Calculated properties

Compound	Space group	Case	Functional	Remark	Formation energy [eV]
BiSbSe3	-	neutral Se vacancy defect (Vac(Se)) (next to 2 Bi and 1 Sb) in a sheet, relative to the pure elements, supercell of 20 atoms	DFT-LDA	doubtful: it includes the strain energy of another functional's geometry	1.51
trigonal GeBiSb3Te7	P3m1, trigonal	neutral Te vacancy defect (Vac(Te)) (site 6 of 7), relative to the pure elements, supercell of 36 atoms	r2SCAN+rVV10	doubtful: it includes the strain energy of another functional's geometry	1.99
vacancy-ordered double perovskite cesium hexachlorostannate	-	neutral Sn self-interstitial (Sn(i)), relative to the pure elements, supercell of 36 atoms	r2SCAN+D3(BJ)	doubtful: it includes the strain energy of another functional's geometry	1.25
monoclinic Ge4Si3	Cm, monoclinic	neutral Ge on the Si site (Ge(Si)) (site 6 of 6), 42-atom cell, Ge-rich growth conditions	DFT (PBEsol)	-	0.01
GeSi9	Cm	neutral Ge-on-Si antisite (site 2 of 9), 30-atom cell, Si-rich	DFT (PBEsol)	doubtful	-0.03
hexagonal VMoN2	P63/mmc, hexagonal	neutral Mo vacancy defect (Va(Mo)), relative to the pure elements, supercell of 32 atoms	PET-OMat-S (machine-learned potential)	-	1.92
tetragonal Sr5Si2Se	P4/mmm, tetragonal	neutral Si vacancy defect (Vac(Si)), relative to the pure elements, supercell of 32 atoms	DFT (PBEsol)	-	0.48
monoclinic Zr6CN5	P2/m, monoclinic	neutral Zr vacancy defect (Vac(Zr)) (site 3 of 4), relative to the pure elements, supercell of 24 atoms	PET-OMat-S (machine-learned potential)	-	4.20